DFT results

formula	symmetry	method	surface formation energy [J/m²]
Ba(OCN)I(1 1 1) slab	Pnma	r2SCAN	0.28
HfTe(0 0 1) slab	P4/nmm	r²SCAN+rVV10	0.27